Simulation summary

1. BaNiPdP₄ (#119): HISS+SOC energy of mixing from BaPd2P4 and BaNi2P4 in the I4/mmm structure 22.01 meV/atom